Relaxed structures from a DFT study of Fe on Si's site at the Si core of the 90° Shockley partial in SiC (F-43m)

They can include metastable forms and reference structures, such as a clean host or a free molecule. Learned potentials proposed many of the starting structures, and made any amorphous part.

The defect in the dipole's cell (C288FeSi287, charge +2, net moment 4 μB), relaxed in r2SCAN:
576
Lattice="15.0888 -15.1411 0.0158 16.9147 15.1411 -0.0209 0 0 12.3218" pbc="T T T"
C 12.055 -10.421 0.012
C 17.394 -10.387 0.01
Si 13.834 -9.78 0.01
C 8.445 -7.889 0.017
C 13.824 -7.886 0.007
C 19.136 -7.859 0.006
Si 10.245 -7.255 0.007
Si 15.606 -7.252 0.006
Si 20.907 -7.243 0.005
C 20.929 -5.375 0.006
Si 22.703 -4.78 0.021
Si 6.655 -4.666 0.007
C 22.755 -2.897 0.021
C 27.853 -2.919 0.006
Si 2.897 -2.197 0.009
C 2.634 -0.301 0.027
C 14.241 -0.321 0
Si 0.806 0.329 0
Si 5.93 0.53 -0.001
C 16.249 2.208 -0.006
C 27.269 2.154 0.005
Si 29.043 2.825 -0.006
C 12.825 4.724 -0.001
C 18.143 4.735 -0.002
C 23.545 4.68 0.027
Si 25.35 5.322 0.004
Si 14.603 5.357 -0.003
Si 19.946 5.357 0.003
C 9.338 7.241 -0.003
C 14.626 7.24 0.003
C 19.975 7.264 0.001
Si 11.104 7.851 0.017
Si 16.396 7.88 -0.003
Si 21.77 7.897 0.006
C 11.085 9.713 0.045
C 16.371 9.772 -0.006
C 21.769 9.822 -0.005
Si 12.832 10.353 0.004
Si 18.137 10.407 -0.009
C 18.052 12.303 -0.015
Si 14.478 12.905 -0.018
Si 23.539 2.753 0.063
Si 24.527 -2.323 0.169
C 25.06 -0.5 0.605
C 26.595 -0.496 1.315
C 13.057 -12.938 1.547
C 20.026 -10.341 1.549
C 11.133 -7.897 1.55
C 16.492 -7.881 1.546
C 21.777 -7.876 1.545
Si 12.93 -7.261 1.548
Si 23.548 -7.287 1.55
Si 18.259 -7.24 1.547
C 12.969 -5.36 1.546
C 18.292 -5.364 1.542
C 7.562 -5.304 1.549
Si 9.382 -4.693 1.533
Si 14.773 -4.734 1.543
Si 20.068 -4.746 1.545
C 20.149 -2.865 1.536
C 3.868 -2.794 1.549
C 9.434 -2.776 1.512
C 14.874 -2.842 1.54
Si 5.67 -2.165 1.55
Si 11.306 -2.186 1.527
Si 16.691 -2.206 1.533
C 22.168 -0.38 1.485
C 11.523 -0.297 1.507
C 16.912 -0.32 1.517
Si 13.38 0.328 1.519
Si 18.745 0.312 1.492
Si 30.178 0.311 1.512
Si 3.427 0.39 1.548
Fe 7.941 0.434 1.528
C 13.586 2.207 1.528
C 18.943 2.199 1.523
C 3.257 2.252 1.541
C 8.373 2.36 1.52
Si 15.388 2.842 1.529
Si 20.784 2.803 1.529
Si 10.139 2.9 1.524
Si 4.962 2.958 1.538
C 15.473 4.729 1.536
C 20.839 4.709 1.54
C 26.243 4.66 1.539
C 10.197 4.764 1.533
Si 6.699 5.416 1.523
Si 11.969 5.365 1.54
Si 17.262 5.365 1.536
C 17.289 7.259 1.538
C 22.669 7.251 1.548
Si 13.744 7.866 1.544
Si 19.074 7.891 1.538
C 13.718 9.744 1.546
C 19.057 9.795 1.533
Si 15.469 10.392 1.534
Si 20.841 10.432 1.533
C 15.385 12.28 1.522
Si 17.123 12.928 1.522
C 16.906 14.822 1.52
Si 14.811 -12.292 1.552
C 14.739 -10.406 1.55
Si 11.13 -9.813 1.553
Si 16.501 -9.762 1.551
Si 7.547 -7.243 1.557
C 23.545 -5.443 1.557
Si 25.296 -4.837 1.623
Si 21.925 -2.269 1.55
Si 26.971 -2.331 1.553
C 5.415 -0.253 1.575
Si 26.267 2.721 1.551
Si 22.649 5.323 1.565
C 11.982 7.23 1.553
C 25.268 -2.995 1.714
C 24.38 2.105 1.655
Si 23.918 0.231 1.866
C 19.535 -0.334 3.049
C 29.29 -0.339 3.011
Si 21.333 0.269 3.013
Si 27.405 0.262 2.962
C 15.72 -12.924 3.092
Si 17.454 -12.265 3.105
C 12.052 -10.429 3.09
C 17.394 -10.392 3.093
Si 13.832 -9.785 3.089
Si 19.141 -9.737 3.097
C 8.443 -7.893 3.096
C 13.825 -7.892 3.086
C 19.13 -7.876 3.089
Si 10.241 -7.251 3.09
Si 15.607 -7.255 3.085
Si 20.895 -7.261 3.086
C 15.647 -5.367 3.081
C 20.905 -5.409 3.085
C 10.266 -5.327 3.086
Si 22.672 -4.84 3.09
Si 6.657 -4.671 3.094
Si 12.085 -4.717 3.085
Si 17.432 -4.731 3.08
C 22.678 -3.017 3.086
C 27.857 -2.905 3.1
C 12.161 -2.812 3.086
C 17.532 -2.846 3.073
C 6.654 -2.701 3.094
Si 2.896 -2.202 3.086
Si 8.568 -2.156 3.074
Si 14.012 -2.202 3.077
Si 19.323 -2.22 3.072
C 2.668 -0.301 3.086
C 8.942 -0.301 3.137
C 14.216 -0.314 3.065
Si 0.828 0.331 3.072
Si 16.061 0.323 3.059
Si 10.758 0.374 3.051
Si 5.932 0.543 3.14
C 10.968 2.242 3.066
C 16.252 2.208 3.064
C 21.648 2.156 3.092
C 27.245 2.159 3.064
C 5.82 2.358 3.096
Si 18.066 2.838 3.064
Si 29.032 2.814 3.061
Si 12.76 2.854 3.07
Si 7.574 2.969 3.061
C 12.829 4.731 3.08
C 18.145 4.733 3.073
C 23.541 4.677 3.127
C 7.568 4.812 3.079
Si 25.349 5.318 3.086
Si 9.338 5.402 3.073
Si 14.607 5.361 3.078
Si 19.947 5.353 3.079
C 14.627 7.243 3.082
C 9.337 7.251 3.081
C 19.974 7.262 3.078
Si 11.108 7.847 3.099
Si 16.397 7.881 3.078
Si 21.77 7.894 3.084
C 11.095 9.698 3.127
C 16.371 9.772 3.074
C 21.768 9.822 3.076
Si 12.832 10.357 3.092
Si 18.136 10.406 3.071
C 18.052 12.302 3.061
Si 14.474 12.914 3.054
Si 23.527 2.753 3.183
Si 24.359 -2.346 3.266
C 23.843 -0.513 3.729
C 22.3 -0.5 4.4
C 26.739 -0.383 4.546
C 13.043 -12.942 4.622
Si 14.806 -12.299 4.631
C 14.735 -10.412 4.63
C 20.027 -10.352 4.643
Si 11.149 -9.792 4.631
Si 16.498 -9.766 4.633
C 11.144 -7.887 4.626
C 16.489 -7.885 4.627
C 21.775 -7.866 4.63
Si 7.544 -7.251 4.638
Si 12.936 -7.257 4.624
Si 23.548 -7.275 4.638
Si 18.256 -7.244 4.627
C 12.975 -5.359 4.618
C 18.288 -5.37 4.623
C 23.547 -5.425 4.643
C 7.553 -5.317 4.636
Si 20.061 -4.758 4.622
Si 9.371 -4.698 4.637
Si 14.777 -4.732 4.618
C 20.135 -2.888 4.616
C 3.836 -2.821 4.625
C 14.88 -2.841 4.61
Si 21.907 -2.325 4.608
Si 26.966 -2.274 4.63
Si 5.612 -2.178 4.625
Si 11.292 -2.169 4.64
Si 16.692 -2.204 4.61
C 5.297 -0.274 4.646
C 11.535 -0.271 4.638
C 16.906 -0.317 4.598
Si 13.409 0.34 4.618
Si 18.723 0.316 4.59
Si 30.161 0.308 4.57
Si 3.455 0.361 4.636
Si 8.41 0.519 4.625
C 3.26 2.24 4.628
C 13.612 2.219 4.609
C 18.93 2.205 4.608
C 8.426 2.33 4.621
Si 15.406 2.847 4.608
Si 20.763 2.817 4.616
Si 26.337 2.801 4.637
Si 10.204 2.937 4.614
C 15.482 4.734 4.616
C 20.831 4.718 4.623
C 26.278 4.705 4.621
C 10.207 4.783 4.614
Si 22.641 5.332 4.647
Si 6.691 5.426 4.617
Si 11.984 5.379 4.625
Si 17.267 5.364 4.615
C 11.987 7.239 4.637
C 17.289 7.257 4.617
C 22.662 7.252 4.63
Si 13.751 7.87 4.625
Si 19.071 7.884 4.618
C 13.724 9.743 4.625
C 19.048 9.784 4.612
Si 15.471 10.396 4.614
Si 20.826 10.415 4.615
C 15.386 12.288 4.6
Si 17.127 12.93 4.601
C 16.913 14.824 4.583
Si 25.306 -4.824 4.682
C 25.283 -2.973 4.738
C 9.401 -2.766 4.65
C 24.555 2.139 4.74
Si 4.97 2.934 4.657
Si 24.989 0.257 4.952
Si 21.504 0.261 6.043
C 12.195 -2.83 6.145
Si 8.334 -2.185 6.139
Si 14.034 -2.201 6.148
Si 19.334 -2.216 6.147
C 7.786 -0.315 6.111
C 14.272 -0.315 6.135
C 19.618 -0.334 6.093
C 29.374 -0.341 6.125
Si 16.078 0.325 6.135
Si 27.572 0.261 6.08
C 16.261 2.212 6.149
C 21.679 2.158 6.133
Si 18.068 2.843 6.149
C 7.572 4.809 6.148
C 18.052 12.303 6.145
Si 14.482 12.906 6.142
C 15.716 -12.926 6.171
Si 17.454 -12.275 6.183
C 12.056 -10.424 6.171
C 17.394 -10.393 6.173
Si 13.834 -9.782 6.171
Si 19.14 -9.729 6.175
C 8.444 -7.892 6.179
C 13.826 -7.889 6.165
C 19.136 -7.862 6.168
Si 10.245 -7.26 6.167
Si 15.606 -7.252 6.166
Si 20.903 -7.238 6.168
C 15.647 -5.362 6.16
C 20.928 -5.371 6.167
C 10.28 -5.348 6.158
Si 22.703 -4.779 6.182
Si 6.607 -4.716 6.176
Si 12.096 -4.728 6.156
Si 17.432 -4.727 6.16
C 22.755 -2.896 6.182
C 27.856 -2.916 6.166
C 6.536 -2.816 6.174
C 17.535 -2.84 6.152
Si 2.897 -2.202 6.174
C 2.676 -0.305 6.181
Si 0.833 0.327 6.158
Si 6.053 0.381 6.223
C 27.269 2.153 6.165
C 5.871 2.265 6.17
C 11.066 2.358 6.154
Si 23.538 2.752 6.224
Si 29.044 2.824 6.155
Si 12.824 2.906 6.156
Si 7.576 2.969 6.159
C 18.145 4.733 6.157
C 23.544 4.678 6.188
C 12.862 4.768 6.163
Si 25.349 5.32 6.166
Si 9.342 5.405 6.157
Si 14.628 5.381 6.16
Si 19.944 5.351 6.163
C 9.339 7.251 6.16
C 14.638 7.258 6.164
C 19.966 7.252 6.161
Si 11.107 7.859 6.18
Si 16.403 7.889 6.159
Si 21.756 7.878 6.167
C 11.087 9.718 6.207
C 16.373 9.778 6.155
C 21.737 9.785 6.159
Si 12.834 10.357 6.165
Si 18.137 10.408 6.154
Si 24.527 -2.322 6.33
Si 10.915 0.516 6.251
C 25.06 -0.5 6.767
Si 8.804 0.524 7.396
C 26.596 -0.495 7.476
C 9.426 -2.756 7.624
C 22.165 -0.379 7.646
C 13.057 -12.939 7.707
Si 14.812 -12.295 7.712
C 14.738 -10.408 7.71
C 20.027 -10.36 7.703
Si 11.131 -9.817 7.713
Si 16.499 -9.764 7.71
C 11.135 -7.903 7.707
C 16.49 -7.88 7.706
C 21.773 -7.868 7.704
Si 12.932 -7.264 7.705
Si 23.546 -7.282 7.713
Si 7.547 -7.245 7.721
Si 18.257 -7.238 7.705
C 12.974 -5.363 7.698
C 18.291 -5.36 7.701
C 23.545 -5.439 7.719
C 7.558 -5.306 7.71
Si 9.38 -4.69 7.676
Si 14.776 -4.732 7.699
Si 20.066 -4.743 7.705
C 20.147 -2.862 7.697
C 3.841 -2.815 7.72
C 14.882 -2.838 7.693
Si 21.924 -2.268 7.711
Si 26.972 -2.33 7.714
Si 5.622 -2.153 7.738
Si 11.346 -2.168 7.671
Si 16.696 -2.202 7.69
C 11.739 -0.303 7.702
C 16.921 -0.315 7.674
Si 13.495 0.329 7.693
Si 18.749 0.314 7.652
Si 30.185 0.31 7.669
Si 3.495 0.352 7.739
C 3.261 2.233 7.703
C 13.636 2.219 7.694
C 18.946 2.201 7.684
C 8.446 2.331 7.658
Si 26.266 2.721 7.712
Si 20.785 2.804 7.691
Si 4.975 2.916 7.698
Si 15.417 2.851 7.695
Si 10.203 2.961 7.692
C 15.489 4.737 7.699
C 20.839 4.709 7.702
C 26.242 4.659 7.7
C 10.216 4.803 7.701
Si 22.649 5.322 7.728
Si 6.688 5.425 7.684
Si 11.99 5.388 7.704
Si 17.271 5.368 7.698
C 11.99 7.247 7.716
C 22.667 7.249 7.71
C 17.291 7.26 7.7
Si 13.751 7.876 7.706
Si 19.072 7.888 7.7
C 13.722 9.752 7.708
C 19.05 9.788 7.697
Si 15.472 10.396 7.697
Si 20.829 10.424 7.698
C 15.387 12.282 7.684
Si 17.126 12.928 7.685
C 16.917 14.822 7.674
Si 25.296 -4.834 7.785
C 5.343 -0.257 7.8
C 24.379 2.105 7.816
C 25.268 -2.993 7.875
Si 23.916 0.232 8.027
C 9.127 -0.282 9.043
Si 27.406 0.262 9.122
C 17.391 -10.395 9.25
Si 13.831 -9.784 9.249
Si 19.138 -9.736 9.242
C 13.825 -7.891 9.246
C 19.128 -7.873 9.244
Si 10.244 -7.253 9.243
Si 15.606 -7.253 9.245
Si 20.892 -7.258 9.245
C 15.646 -5.364 9.241
C 20.903 -5.406 9.246
C 10.274 -5.333 9.226
Si 12.093 -4.723 9.235
Si 17.431 -4.729 9.241
C 22.677 -3.015 9.247
C 12.186 -2.824 9.228
C 17.53 -2.843 9.236
Si 14.033 -2.199 9.234
Si 19.322 -2.218 9.235
Si 8.628 -2.121 9.195
C 14.281 -0.313 9.25
C 19.533 -0.331 9.213
C 29.292 -0.338 9.17
Si 0.83 0.327 9.235
Si 10.888 0.34 9.217
Si 16.091 0.323 9.234
Si 21.332 0.27 9.176
C 11.004 2.234 9.217
C 16.266 2.211 9.235
C 27.245 2.159 9.224
C 5.828 2.348 9.245
Si 18.073 2.841 9.231
Si 29.032 2.814 9.221
Si 12.781 2.855 9.23
Si 7.571 2.973 9.198
C 12.84 4.734 9.24
C 18.15 4.735 9.237
C 7.572 4.818 9.212
Si 25.35 5.319 9.248
Si 9.339 5.411 9.236
Si 14.614 5.363 9.239
Si 19.951 5.357 9.242
C 14.63 7.244 9.244
C 9.338 7.259 9.244
C 19.978 7.265 9.24
Si 16.399 7.882 9.24
Si 21.774 7.9 9.246
C 16.37 9.772 9.237
C 21.775 9.831 9.237
Si 18.135 10.405 9.235
C 18.046 12.298 9.229
Si 14.475 12.915 9.216
C 15.715 -12.926 9.252
Si 17.452 -12.274 9.252
C 12.052 -10.429 9.251
C 8.445 -7.892 9.258
Si 22.671 -4.839 9.252
Si 6.666 -4.648 9.255
C 27.858 -2.903 9.262
C 6.671 -2.665 9.255
Si 2.888 -2.201 9.255
C 2.646 -0.306 9.256
C 21.648 2.157 9.255
Si 23.527 2.754 9.345
C 23.542 4.679 9.289
Si 11.109 7.851 9.262
C 11.096 9.701 9.289
Si 12.833 10.358 9.254
Si 24.359 -2.346 9.427
Si 6.068 0.505 9.393
C 23.842 -0.513 9.89
Si 8.216 0.507 10.445
C 22.299 -0.5 10.562
C 26.739 -0.383 10.707
Si 30.156 0.308 10.731
C 8.409 2.339 10.718
Si 10.164 2.906 10.748
C 16.901 14.824 10.745
C 13.041 -12.942 10.784
Si 14.804 -12.297 10.788
C 14.734 -10.41 10.791
C 20.02 -10.335 10.789
Si 11.149 -9.79 10.792
Si 16.497 -9.765 10.789
C 11.143 -7.884 10.786
C 16.488 -7.883 10.787
C 21.776 -7.867 10.786
Si 12.936 -7.255 10.785
Si 23.548 -7.275 10.799
Si 7.548 -7.241 10.799
Si 18.255 -7.244 10.785
C 12.974 -5.358 10.779
C 18.286 -5.369 10.783
C 23.547 -5.424 10.805
C 7.569 -5.302 10.791
Si 20.061 -4.759 10.784
Si 25.305 -4.824 10.843
Si 9.392 -4.7 10.774
Si 14.776 -4.731 10.781
C 20.134 -2.888 10.779
C 3.85 -2.814 10.791
C 9.464 -2.795 10.755
C 14.88 -2.842 10.778
Si 21.907 -2.325 10.77
Si 26.965 -2.274 10.791
Si 11.33 -2.19 10.776
Si 16.693 -2.203 10.777
Si 5.632 -2.139 10.799
C 11.588 -0.303 10.797
C 16.912 -0.317 10.778
Si 13.42 0.326 10.787
Si 18.726 0.317 10.761
Si 3.425 0.356 10.805
C 3.25 2.242 10.783
C 13.601 2.208 10.778
C 18.933 2.206 10.775
Si 15.398 2.843 10.775
Si 20.765 2.819 10.78
Si 26.338 2.801 10.798
Si 4.952 2.958 10.76
C 15.478 4.73 10.779
C 20.833 4.721 10.787
C 26.279 4.705 10.783
C 10.205 4.766 10.767
Si 22.643 5.337 10.81
Si 6.693 5.422 10.76
Si 11.974 5.367 10.781
Si 17.266 5.364 10.778
C 11.985 7.231 10.797
C 17.29 7.256 10.779
C 22.668 7.26 10.791
Si 13.747 7.864 10.785
Si 19.074 7.888 10.78
C 13.722 9.739 10.787
C 19.054 9.788 10.775
Si 15.469 10.393 10.775
Si 20.836 10.428 10.775
C 15.382 12.285 10.763
Si 17.121 12.929 10.763
C 25.283 -2.973 10.899
C 5.214 -0.266 10.858
C 24.555 2.139 10.901
Si 24.989 0.257 11.113
C 8.739 -0.258 12.113
Si 21.505 0.261 12.206
Si 27.57 0.261 12.241
C 15.712 -12.923 12.333
Si 17.447 -12.263 12.329
Si 19.141 -9.723 12.328
C 15.645 -5.364 12.324
C 10.278 -5.342 12.32
Si 12.094 -4.728 12.322
Si 17.432 -4.729 12.323
C 12.188 -2.833 12.32
C 17.534 -2.843 12.317
C 6.645 -2.708 12.321
Si 14.024 -2.207 12.319
Si 19.334 -2.217 12.31
Si 8.538 -2.134 12.274
C 19.621 -0.336 12.259
C 29.37 -0.342 12.287
Si 16.06 0.32 12.312
Si 10.677 0.373 12.29
C 10.948 2.237 12.302
C 21.681 2.158 12.296
C 5.821 2.348 12.307
Si 12.744 2.846 12.311
Si 18.062 2.842 12.313
Si 7.578 2.952 12.28
C 7.568 4.802 12.296
Si 9.339 5.39 12.308
